DFT results

Q: What does r2SCAN meta-GGA give for an additional silver atom in the amorphous La₂Si₂O₇ matrix (q = +1 e, averaged over the simulation cells) (remark: a learned potential made the glass)?
A: The Bader charge of Ag at the migration saddle point is 0.62 e, the net spin moment at the migration saddle point is 0.0 μ_B, the nearest-neighbour distance of Ag at the migration saddle point is 2.17 Å and the saddle-point strain energy of the amorphous network during migration is 1.14 eV.

Task: estimate the r2SCAN meta-GGA result for an added silver atom in borosilicate glass with B:Si = 4:15 (q = +1, average of the lowest-energy sites of the cells) (remark: the glass is a bond-switching model).
Answer: Bader charge on the Ag atom 0.78 e and N↑ − N↓ 0.0 μ_B

Task: estimate the r2SCAN meta-GGA result for an added Ag atom in ZrN [Fm-3m] (having taken the site of one N, which it pushed off).
Answer: Bader charge on Ag -0.98 e, Ag magnetic moment 0 μ_B, Ω_rel 26.9 Å^3, closest Ag-N contact 2.05 Å and closest Ag-Zr contact 2.48 Å

Task: estimate the r2SCAN meta-GGA result for an extra Ag atom in hydrogenated amorphous silicon carbonitride (SiCN:H) with 21% H (charge +1, mean over cells) (remark: the glass is a bond-switching model; the guest binds to a flaw of the glass in some cells).
Answer: Ag Bader charge, initial configuration of migration 0.53 e, total magnetization at the starting point of the migration path 0.0 μ_B, d_NN(Ag) in the initial state of migration 1.96 Å and elastic strain energy of the glass network at the start of migration -0.60 eV

Task: estimate the r2SCAN meta-GGA result for an extra Ag atom in amorphous Ni50Zr50 (relaxed from the largest voids, mean over sites) (remark: a learned potential made the glass).
Answer: Bader charge of Ag at its equilibrium site -0.91 e, V_Bader(Ag) at the energy minimum 20.9 Å^3, magnetic moment of Ag at rest 0 μ_B and nearest-neighbor distance of Ag in the relaxed structure 2.57 Å

Q: What does r2SCAN meta-GGA give for an additional silver atom in the amorphous Zr₂Al₂O₇ matrix (q = -1, average of the lowest-energy sites of the cells) (remark: a learned potential made the glass; charge or spin leaves the guest in some cells)?
A: The Bader charge on the Ag atom is 0.18 e and the N↑ − N↓ is 0.0 μ_B.